compound	symmetry	method	imaginary part of the interband dielectric function at 0.5 eV	imaginary part of the interband dielectric function at 0.75 eV	imaginary part of the interband dielectric function at 1 eV	imaginary part of the interband dielectric function at 1.25 eV	imaginary part of the interband dielectric function at 1.5 eV	imaginary part of the interband dielectric function at 2 eV
Zr5Si2Se2	Cmce	r2SCAN	95	49	35	32	26	17
AuPdScY	Amm2	r2SCAN	81	59	31	25	16	14
Ag4Cu3	I4/mmm	r2SCAN	44	14	4.8	2.2	1.2	2.3
AlPdNiSc	F-43m	r2SCAN	31	27	33	26	10	7.8